DFT results

Task: estimate the PBE result for Ni<sub>4</sub>TmP<sub>2</sub> (#136).
Answer: volume per atom 12.7 A^3/atom

Task: estimate the MACE-MPA-0 (machine-learned potential) result for RuCoGeSi (#99) (-3% equibiaxial strain in (110)).
Answer: volume per atom 12.6 A^3/atom

Q: What does PBEsol give for Ge<sub>2</sub>SiN<sub>4</sub> (#122) (-2.4% equibiaxial strain in (001))?
A: The energy relative to the unstrained structure is 10.82 meV/atom and the mean in-plane stress (negative in compression) is -6.185 GPa.

Task: estimate the PBEsol result for PbInPtNa (#216).
Answer: density 11.05 g/cc, mean NN distance 2.976 Å, a-axis length 6.873 Å and average distance from the Na site to its 8 nearest neighbors 2.976 Å

Q: What does PBE give for AlGa<sub>2</sub>Sc<sub>3</sub>N<sub>6</sub> (#8) (at 16 GPa)?
A: The volume per atom is 11.4 A^3/atom.

Task: estimate the LDA result for ReMoS<sub>4</sub> (#164) (remark: doubtful: it includes the strain energy of another functional's geometry).
Answer: E<sub>f</sub> -0.76 eV per atom

Task: estimate the PBE result for ordered PbZr<sub>0.5</sub>Ti<sub>0.5</sub>O<sub>3</sub> (#25) (remark: doubtful).
Answer: CBM effective mass 1.14 m_0

Q: What does SevenNet-0 (machine-learned potential) give for ordered GeS<sub>0.25</sub>Se<sub>0.375</sub>Te<sub>0.375</sub> (#25)?
A: The lowest ω<sub>opt</sub>(Γ) (< 0 if imaginary) is -142.3 cm^-1.